Simulation summary

Formula	Symmetry	Case	Functional	Result
Co6Cu2FeNi	No. 38	cell parameters taken from Co6Pd2FeNi	r2SCAN meta-GGA	density of states within about 0.2 eV of the Fermi level 0.766 states/eV per atom; spin polarisation near the Fermi level -61.01 %; largest spin moment on one atom 3.074 μB
51R-SiC	No. 160	ε_[0001] = +2.4%, uniaxial	DFT (PBEsol)	energy relative to the unstrained cell 9.585 meV/atom; uniaxial stress, positive in tension 12.27 GPa